Q: What does DFT-r2SCAN give for AlCr₂V₃ (P4/mmm, no. 123)?
A: The net spin moment is 0.00 Bohr magnetons per atom.

Q: What does DFT-r2SCAN give for Ru₂CoYC (P4/mmm, no. 123)?
A: The net spin moment is 0.00 Bohr magnetons per atom.

Q: What does r²SCAN+U give for Fe₂CuBa₂F₁₄ (C2/c, no. 15)?
A: The net spin moment is 0.37 Bohr magnetons per atom.

Q: What does DFT-r2SCAN give for In₃IrTi₁₂ (P4/mmm, no. 123)?
A: The net spin moment is 0.90 Bohr magnetons per atom.

Q: What does r²SCAN+U give for AcWO4 (C2/c)?
A: The net spin moment is 0.00 Bohr magnetons per atom.

Q: What does r²SCAN+U give for MnCaBa₂O₆ (C2/c, no. 15)?
A: The net spin moment is 0.50 Bohr magnetons per atom.

Q: What does r²SCAN+U give for IrFeSrO₅ (P1̄, no. 2)?
A: The net spin moment is 0.00 Bohr magnetons per atom.

Q: What does DFT-r2SCAN give for PtFe₃Hf₂ (P6₃/mmc, no. 194)?
A: The net spin moment is 0.00 Bohr magnetons per atom.

Q: What does r²SCAN+U give for IrFe₂Sr₃O₉ (P3̄m1, no. 164)?
A: The net spin moment is 0.00 Bohr magnetons per atom.

Task: estimate the DFT-r2SCAN result for ZnCuLa₂Si₂ (P6̄m2, no. 187).
Answer: net spin moment 0.08 Bohr magnetons per atom

Q: What does DFT-r2SCAN give for Fe2ZnAl (P4/mmm)?
A: The net spin moment is 0.00 Bohr magnetons per atom.

Q: What does DFT-r2SCAN give for Yb5Ru19P12 (P-62m)?
A: The net spin moment is 0.08 Bohr magnetons per atom.